{"compound": "Sr4Ca2Pb2Mg3NiW4O24", "space_group": "P-1", "system": "(1-11) surface, against: InP", "method": "r²SCAN", "remark": "about 1.6 eV more on a face of like energy", "ionisation energy I at the semilocal level [eV]": 4.67, "semilocal EA [eV]": 2.06}
{"compound": "La2O2(SO4)", "space_group": "C2/c", "system": "(20-1) surface, against: GaN", "method": "r²SCAN", "remark": "about 0.7 eV more on a face of like energy", "ionisation energy I at the semilocal level [eV]": 6.60, "semilocal EA [eV]": 1.25}
{"compound": "Li3As4O12 (0 0 1) surface", "space_group": "C2/m", "method": "r²SCAN+rVV10", "ionisation energy I at the semilocal level [eV]": 9.84, "semilocal EA [eV]": 9.40}
{"compound": "LiGe2(AsO4)3 (11-20) surface", "space_group": "R-3c", "method": "r²SCAN+rVV10", "ionisation energy I at the semilocal level [eV]": 10.64, "semilocal EA [eV]": 7.58}
{"compound": "(NH4)2ThW6(S2)6(S6)S2Br14 (0001) surface", "space_group": "R-3", "system": "against: water", "method": "r²SCAN+rVV10", "ionisation energy I at the semilocal level [eV]": 4.85, "semilocal EA [eV]": 2.34}
{"compound": "Bi5HfO7(NO3)4F", "space_group": "P1", "system": "(001) surface", "method": "r²SCAN+rVV10", "remark": "from the mean of two unlike faces", "ionisation energy I at the semilocal level [eV]": 8.28, "semilocal EA [eV]": 5.60}
{"compound": "Cd2GeS4", "space_group": "I-4", "system": "(112) surface", "method": "r²SCAN+rVV10", "remark": "from the mean of two faces 0.5 eV apart", "ionisation energy I at the semilocal level [eV]": 6.83, "semilocal EA [eV]": 4.56}
{"compound": "Bi2MgO6", "space_group": "P42/mnm", "system": "(110) surface", "method": "r²SCAN+rVV10", "remark": "about 1.5 eV less on a face of like energy; a learned potential puts a cut that couldn't be used 0.08 J/m² lower", "ionisation energy I at the semilocal level [eV]": 7.93, "semilocal EA [eV]": 7.79}
{"compound": "InBrF2", "space_group": "P42/mnm", "system": "(001) surface", "method": "r²SCAN", "ionisation energy I at the semilocal level [eV]": 8.02, "semilocal EA [eV]": 5.78}
{"compound": "CaSi2O5 (1 0 0) surface", "space_group": "P21/c", "system": "atoms: as cut", "method": "r²SCAN+rVV10", "ionisation energy I at the semilocal level [eV]": 2.52, "semilocal EA [eV]": -3.14}
{"compound": "Ra2PO2N2H (0 0 1) surface", "space_group": "Pnma", "method": "r²SCAN+rVV10", "ionisation energy I at the semilocal level [eV]": 2.78, "semilocal EA [eV]": -0.86}
{"compound": "PbNd6O4(PO4)4 (-2 1 1) surface", "space_group": "P-1", "system": "against: InP", "method": "r²SCAN", "remark": "4f levels left out", "ionisation energy I at the semilocal level [eV]": 6.66}